formula  space group  case  experiment  theory  remark  result
monoclinic vanadium dioxyfluoride (VO2F)  No. 9  -  -  r2SCAN+rVV10  -  cell volume per atom 11.6 Å^3/atom
monoclinic Lu2CaSe4  No. 10  -  Lu2CaSe4 (rhombohedral): density 6.1 g/cm³ (X-ray)  r2SCAN+rVV10  -  density ρ 6.26 g/cm3; energy above the convex hull of competing phases 11 meV atom⁻¹; cohesive energy 5.32 eV per atom
orthorhombic CaLiN  No. 62  -  -  hybrid DFT (HSE06)  -  calculated smallest direct gap 2.40 eV
LaIrSiN  P4/nmm  -  -  DFT (r2SCAN)  -  spin polarization of the current (negative for minority spin) 0.0 %
RhSbTe  P213  gap: own, wavelength: 589, thickness: 500  -  DFT (r2SCAN)  -  birefringence (λ = 589 nm) 0.000
orthorhombic CaRa2Cl6  No. 71  -  -  r2SCAN, of the electrons alone  -  birefringence δ 0.009; real part of the refractive index 1.682
Li2Lu4YCu3  P4/mmm  -  -  DFT (r2SCAN)  -  formation energy -0.09 eV per atom
KNa2Bi3  P4/mmm  -  -  r2SCAN+rVV10  -  cell volume per atom 29.4 Å^3/atom
AlHSe  P3m1  -  -  a calculation of masses (PBEsol's bands fitted to HSE06's, with spin-orbit coupling)  -  Nv*K* (electrons, HSE06) 9.2; conduction-band DOS effective mass from HSE06 1.97 m_0; me* (HSE06, lightest direction) 0.32 m_0; largest principal electron effective mass (HSE06) 2.34 m_0; HSE06 minimum direct CB1–CB2 splitting near the CBM 1.26 eV; assured electron Fermi-surface complexity factor Nv*K* at the HSE06 level 9.2
monoclinic titanium oxydifluoride (TiOF2)  No. 6  -  -  hybrid DFT (HSE06)  -  optical dielectric constant 2.98; min ω_opt(Γ) 106 cm^-1; highest Γ-point phonon frequency including LO–TO splitting 1076 cm^-1; max. principal BEC of Ti 7.49 e; highest principal index of refraction 1.91
monoclinic lithium cesium molybdate (CsLiMoO4)  No. 8  -  -  DD-r2SCANH with spin-orbit coupling  -  DD-r²SCANH Eg(min. direct) − Eg(fundamental) 0.00 eV
rhombohedral ZrAg2Br6  No. 148  -  -  r2SCAN+D4  or more  largest principal value of the conduction-band effective mass tensor 50 m_0
tetragonal PtPdLi2H2  No. 123  -  -  vdW-DF-cx  -  cell volume per atom 9.8 Å^3/atom
cubic lutetium hexaboride (LuB6)  No. 221  -  -  r2SCAN, from the optical spectrum  -  conduction-electron plasma energy 5.89 eV
CsKMg2F6  P4/mmm  -  -  r2SCAN, Reuss's bound at 300 K  -  bulk modulus in the Reuss approximation at T = 300 K from the r2SCAN meta-GGA 67.9 GPa
hexagonal BeRh6CaSi3  No. 187  -  -  PBEsol with the coupling to phonons  -  linear specific heat coefficient 15.57 mJ/(mol K²)
orthorhombic Ti2HoNaO6  No. 31  -  -  DFT (r2SCAN)  without LO-TO splitting  ω_max(Γ) 806 cm^-1
tetragonal PuCl2  No. 136  -  -  r2SCAN+rVV10  -  density ρ 5.76 g/cm3; energy above the convex hull of competing phases 99 meV atom⁻¹; cohesive energy 4.35 eV per atom
hexagonal BeZrB  No. 194  -  -  linear response in PBEsol  -  electron-phonon coupling constant λ 0.40
trigonal BeBaRbF5  No. 156  -  -  DFT (r2SCAN)  without LO-TO splitting  ω_max(Γ) 897 cm^-1
Sr3Pb5TeBr14  Imm2  -  -  HSE06+D3  -  calculated smallest direct gap 2.80 eV; density ρ 6.15 g/cm3
Hg2SnCl6  C2/m  -  -  r2SCAN+rVV10  -  formation energy -0.97 eV per atom
LiZnSb  F-43m  -  LiZnSb (GaGeLi type, P63mc): density 5.222 g/cm³  r2SCAN+rVV10  -  density ρ 5.12 g/cm3; energy above the convex hull of competing phases 15 meV atom⁻¹; cohesive energy 2.46 eV per atom
orthorhombic VTl2NaO4  No. 44  -  -  DFT (r2SCAN)  -  highest hole effective mass in any crystal direction 3.57 m_0; splitting between the top two valence bands at the VBM 0.99 eV; smallest splitting between the lowest and next conduction bands near the conduction band minimum 0.54 eV; smallest energy separation to the next band among states near the valence band maximum 0.83 eV